First-principles data

the gas-phase reaction HfCl3(dmp) → HfCl3 + dmp (dmp: 3-dimethylaminopropyl) was studied in a collision-limit estimate on PBE0-D3(BJ) (remark: not checked against measurements), where its log10(k∞,max/s⁻¹) at 200 °C equals -21.0, its log10(k∞,max/s⁻¹) at 300 °C equals -13.8 and its log10(k∞,max/s⁻¹) at 400 °C equals -8.7. the gas-phase reaction GaMe2(GeH3) → GaMe2 + GeH3 was studied in a collision-limit estimate on PBE0-D3(BJ) (remark: not checked against measurements), where its log10(k∞,max/s⁻¹) at 200 °C equals -13.6, its log10(k∞,max/s⁻¹) at 300 °C equals -8.3 and its log10(k∞,max/s⁻¹) at 400 °C equals -4.6. the gas-phase reaction CuCp → Cu + Cp was studied in a collision-limit estimate on ωB97M(2)//PBE0-D3(BJ) (remark: not checked against measurements), where its log10(k∞,max/s⁻¹) at 200 °C equals -10.3, its log10(k∞,max/s⁻¹) at 300 °C equals -5.5 and its log10(k∞,max/s⁻¹) at 400 °C equals -2.1. the gas-phase reaction Ir(allyl)(cod) → Ir(allyl) + cod (cod: 1,5-cyclooctadiene) was studied in a collision-limit estimate on ωB97M-V//PBE0-D3(BJ) (remark: not checked against measurements), where its log10(k∞,max/s⁻¹) at 200 °C equals -21.4, its log10(k∞,max/s⁻¹) at 300 °C equals -14.2 and its log10(k∞,max/s⁻¹) at 400 °C equals -9.1. the gas-phase reaction TaF4I → TaF4 + I was studied in a collision-limit estimate on ωB97M-V//PBE0-D3(BJ) (remark: not checked against measurements), where its log10(k∞,max/s⁻¹) at 200 °C equals -10.4, its log10(k∞,max/s⁻¹) at 300 °C equals -5.7 and its log10(k∞,max/s⁻¹) at 400 °C equals -2.4. the gas-phase reaction PH2Me → PH2 + Me was studied in a collision-limit estimate on ωB97M(2)//PBE0-D3(BJ) (remark: not checked against measurements), where its log10(k∞,max/s⁻¹) at 200 °C equals -15.7, its log10(k∞,max/s⁻¹) at 300 °C equals -9.9 and its log10(k∞,max/s⁻¹) at 400 °C equals -5.7. the gas-phase reaction GaH2(CF3) → GaH(CF3) + H was studied in a collision-limit estimate on ωB97M-V//PBE0-D3(BJ) (remark: not checked against measurements), where its log10(k∞,max/s⁻¹) at 200 °C equals -20.5, its log10(k∞,max/s⁻¹) at 300 °C equals -14.0 and its log10(k∞,max/s⁻¹) at 400 °C equals -9.4. Within a collision-limit estimate on r2SCAN-D4//PBE0-D3(BJ), the gas-phase reaction SiH3(NHEt) → SiH3 + NHEt (remark: not checked against measurements) is found to have a log10(k∞,max/s⁻¹) at 200 °C of -22.0, a log10(k∞,max/s⁻¹) at 300 °C of -15.0 and a log10(k∞,max/s⁻¹) at 400 °C of -10.0. the gas-phase reaction SiMe3(OSiH3) → SiMe3 + OSiH3 was studied in a collision-limit estimate on r2SCAN-D4//PBE0-D3(BJ) (remark: not checked against measurements), where its log10(k∞,max/s⁻¹) at 200 °C equals -40.7, its log10(k∞,max/s⁻¹) at 300 °C equals -30.3 and its log10(k∞,max/s⁻¹) at 400 °C equals -23.0. Within a collision-limit estimate on ωB97M(2)//PBE0-D3(BJ), the gas-phase reaction GeH2(OH2) → GeH2 + H2O (remark: not checked against measurements) is found to have a log10(k∞,max/s⁻¹) at 200 °C of 10.4, a log10(k∞,max/s⁻¹) at 300 °C of 11.3 and a log10(k∞,max/s⁻¹) at 400 °C of 11.9. the gas-phase reaction NiMe2(cod) → NiMe(cod) + Me (cod: 1,5-cyclooctadiene) was studied in a collision-limit estimate on PBE0-D3(BJ) (remark: not checked against measurements), where its log10(k∞,max/s⁻¹) at 200 °C equals 1.3, its log10(k∞,max/s⁻¹) at 300 °C equals 4.4 and its log10(k∞,max/s⁻¹) at 400 °C equals 6.6. the gas-phase reaction SnCpCl3 → SnCpCl2 + Cl was studied in a collision-limit estimate on ωB97M(2)//PBE0-D3(BJ) (remark: not checked against measurements), where its log10(k∞,max/s⁻¹) at 200 °C equals -22.0, its log10(k∞,max/s⁻¹) at 300 °C equals -15.0 and its log10(k∞,max/s⁻¹) at 400 °C equals -10.2. Within a collision-limit estimate on PBE0-D3(BJ), the gas-phase reaction Pd(dmamp)2 → Pd(dmamp) + dmamp (dmamp: 1-dimethylamino-2-methyl-2-propoxo) (remark: not checked against measurements) is found to have a log10(k∞,max/s⁻¹) at 200 °C of -18.9, a log10(k∞,max/s⁻¹) at 300 °C of -11.6 and a log10(k∞,max/s⁻¹) at 400 °C of -6.4. Within a collision-limit estimate on r2SCAN-D4//PBE0-D3(BJ), the gas-phase reaction MoF5I → MoF5 + I (remark: not checked against measurements) is found to have a log10(k∞,max/s⁻¹) at 200 °C of 5.5, a log10(k∞,max/s⁻¹) at 300 °C of 7.5 and a log10(k∞,max/s⁻¹) at 400 °C of 9.0. Within a collision-limit estimate on ωB97M-V//PBE0-D3(BJ), the gas-phase reaction BPhCl2 → BCl2 + Ph (remark: not checked against measurements) is found to have a log10(k∞,max/s⁻¹) at 200 °C of -36.2, a log10(k∞,max/s⁻¹) at 300 °C of -26.4 and a log10(k∞,max/s⁻¹) at 400 °C of -19.6. Within a collision-limit estimate on r2SCAN-D4//PBE0-D3(BJ), the gas-phase reaction YCp2F → YCp2 + F (remark: not checked against measurements) is found to have a log10(k∞,max/s⁻¹) at 200 °C of -56.2, a log10(k∞,max/s⁻¹) at 300 °C of -43.5 and a log10(k∞,max/s⁻¹) at 400 °C of -34.6.